According to DFT (PBEsol), the band of the rock of CH3 bonded to Si (the lower in wavenumber of 2 such; 2 modes per cell) on amorphous SiO2 with 4.1 Si-CH3 per nm² (slab model with a cell area of 1.5 nm²) (remark: not checked against measurements; one small patch, and a learned potential made the glass) has an infrared band strength per cell for out-of-plane polarisation of 0.5 km/mol. At the rev-vdW-DF2 level, the band of the rock of CH3 bonded to C (mixed with the rock of CH2 bonded to two C; rock of CH2 bonded to C and Si; the 3rd highest in wavenumber of 3 such; one mode per cell) at the reacting site after the step Si-H* + Si(nPr)Cl3 → Si-Si(nPr)Cl2* + HCl on Si(100)-(2×1), with one H on each dimer atom (1.2 nm² cell) (remark: not checked against measurements; the product may have lower forms) shows an infrared band strength per cell for out-of-plane polarisation of 1.4 km/mol. At the r²SCAN+rVV10 level, the band of the antisymmetric Mo-Cl stretch of Cl bonded to Mo (mixed with the skeletal bend at Mo bonded to four Cl and N; one mode per cell) at the reacting site before the step N-MoCl4* + NH3 → N-MoCl3(NH2)* + HCl (earlier: MoCl5 binds at N-H and loses Cl as HCl; one surface proton had also moved) on β-Si3N4(0001) with 6.0 NH2 and 6.0 NH per nm² (1.5 nm² cell) (remark: not checked against measurements; less sure, as it couples to atoms that were held) shows an infrared band strength per cell for out-of-plane polarisation of 0.1 km/mol.